B2GP-PLYP-D3(BJ)//ωB97X-D3(BJ) run on reaction Si(O)H(OH)(g) + e⁻ → SiO(OH)⁺(g) + H⁻(g) + e⁻ (remark: not checked against measurements) finished: minimum energy thermochemically required for the reaction at 0 K = 12.25 eV
a collision-limit estimate on PBE0-D3(BJ) run on gas-phase reaction SnF4(OMe2) → SnF4 + Me2O (remark: not checked against measurements) finished: log10 k∞ (s⁻¹), upper bound, 200 °C = 8.9, log10 k∞ (s⁻¹), upper bound, 300 °C = 10.4, log10 k∞ (s⁻¹), upper bound, 400 °C = 11.5
scalar-relativistic CCSD(T) run on an isolated pair of neutral Al and Cr atoms, lowest electronic state found, spin-unrestricted (remark: less sure, as one determinant describes the pair poorly; unlike r2SCAN's) finished: N↑ − N↓ at 0.9 Å separation = 1
HSE06 run on HfO2 in Pca21, interstitial W finished: shortest W–O bond length, q = +6 = 1.82 Å, shortest W–O bond length, q = +5 = 1.85 Å, shortest W–O bond length, q = +4 = 1.92 Å, shortest W–O bond length, q = +3 = 2.02 Å, shortest W–O bond length, q = +2 = 2.03 Å, shortest W–O bond length, q = +1 = 2.07 Å
PBEsol run on Cl segregated at the Σ5 (310)[001] symmetric tilt grain boundary in bcc Mo, one solute atom per 0.78 nm² (remark: only its sign in r2SCAN was checked against measurements) finished: solute-induced change in the work of separation per solute atom in the Rice-Wang model, lowest-energy site on either fracture surface (negative = embrittling) = -4.33 eV
HSE06 on r²SCAN geometries run on amorphous In-Ga-O with In:Ga = 1:2, Ga atom (with a share of the trapped electrons; neighbours O at 1.87, 1.89 and 1.93 Å; nearest metal In at 2.69 Å; 4.56 Å from the defect) at interstitial H (charge -1; as a hydroxyl; nearest metals Ga at 2.5 Å, In at 2.6 Å, Ga at 2.6 Å, In at 2.8 Å and Ga at 2.9 Å) (remark: such values missed their lab check; a learned potential made the glass; metals trap two of the electrons, and in HSE06 such forms are almost never as stable as charge +1; includes a lasting rearrangement of the glass) finished: ⁷¹Ga NMR quadrupolar coupling parameter C_Q = 13.5 MHz, quadrupolar asymmetry = 0.68
PBEsol run on Si(001)-2×1 with all other surface sites capped by H, band of the Ge-N stretch of NH2 bonded to Ge (mixed with the wag of NH2 bonded to Ge; the higher in wavenumber of 2 such; one mode per cell) at the reacting site after the step NH3(g) → NH2* + H* (at the two atoms of one dimer (bare Ge and bare Ge)), 2.4 nm² cell (remark: the product may have lower forms) finished: bond length averaged over the stretching bonds = 1.859 Å
RPBE on rescaled r²SCAN geometries run on ruthenium monoaluminide in Pm-3m, #221, freestanding (111) thin film (t = 1.12 nm), 13 atomic layers, both faces Al-terminated, with 6.5 Cl atoms/nm² adsorbed in an ordered layer on the top face, 300 K, current along [1-21] (remark: not checked against measurements) finished: ballistic conductance per unit width at E − EF = -0.2 eV = 12.1 G₀/nm, ballistic conductance per unit width at E − EF = -0.1 eV = 11.6 G₀/nm, ballistic conductance per unit width at E − EF = +0.1 eV = 10.1 G₀/nm, ballistic conductance per unit width at E − EF = +0.2 eV = 9.22 G₀/nm
r²SCAN+rVV10//rev-vdW-DF2 run on reaction Nb(N(CH3)2)5* + H* → Nb(N(CH3)2)4* + HN(CH3)2* on Si-terminated NbSi2(10-12) (remark: this method puts whole depositions too far uphill) finished: surface reaction energy ΔE, each adsorbate in its own cell = -2.06 eV
RPBE on rescaled r²SCAN geometries run on copper in Fm-3m, #225, Ta_Cu-H_i pair, 108-site supercell, 3.21 Å apart, sharing 3 host neighbours, H beside 6 Cu (remark: not checked against measurements) finished: binding energy Eb (positive values indicate an attractive interaction) = -0.127 eV
r²SCAN + Boltzmann transport with electron-phonon scattering run on ScRh3C in Pm-3m (remark: this method missed its lab check; its Fermi surface is small, so slight doping could change this greatly) finished: phonon-limited electrical resistivity at 295 K = 83.6 μΩ cm, electron mean free path at 295 K, ρλ/ρph = 20.7 nm
PBE0-D3(BJ) run on gas-phase reaction ZrF3Cl → ZrF2Cl + F finished: r(Zr-F), leaving ligand, reactant geometry = 1.884 Å, Wiberg-Mayer bond order to the leaving group (total) = 0.86, compliance-based force constant of the bond that breaks = 416 N/m, Bader charge of the leaving ligand in the reactant = -0.69 e, vertical electronic dissociation energy (unrelaxed fragments) = 658 kJ mol⁻¹
r²SCAN on HSE06 geometries run on wurtzite ZnO in P63mc, F on O's site next to a vacancy of Zn, charge +1, spin 1, about Cs symmetry, nucleus: Zn with 4 O at 1.94 to 2.01 Å, 2.01 Å from the atom with the most spin, mean of 2 alike, the lower in isotropic coupling's size of 2 such finished: eQV_zz/h (⁶⁷Zn) = 11.5 MHz, Voronoi spin population of the atom = 0.016 electrons
HSE06 run on a vacancy of Pd in free-standing monolayer PdS2 (pentagonal) finished: stable defect charge q (EF = midgap) = 0.00 e, most positive stable charge state = 0.00 e, lower end of the range of stable charges = -1 e
r2SCAN run on wurtzite ZnO with Li on 16.7% of the cation sites and B on 16.7% of the cation sites, stress-free, one quasi-random Zn32Li8B8O48 cell, single domain (remark: not checked against measurements) finished: elastic constant C11 = 160 GPa, elastic constant C12 = 80 GPa, elastic constant C13 = 73 GPa, elastic constant C33 = 150 GPa, elastic constant C44 = 38 GPa
r2SCAN run on amorphous In-Zn oxide (In:Zn = 1:2), O atom (bonded to 3 In; to 3 In and 1 Zn without the defect; 3.93 Å from the defect) at an O vacancy holding one H (charge +1; as H on metal; the missing O was bonded to 4 In; nearest metals In at 1.9 Å, In at 2.2 Å, In at 2.5 Å, Zn at 2.9 Å and In at 2.9 Å) (remark: not checked against measurements; a learned potential made the glass; without the cell's charged background, about 0.2 eV higher per unit of positive charge; with the core hole its sign may differ) finished: initial-state chemical shift of the O 1s binding energy from its mean in the defect-free film = -0.16 eV, initial-state chemical shift of the O 1s XPS binding energy from the same atom's defect-free value = -0.27 eV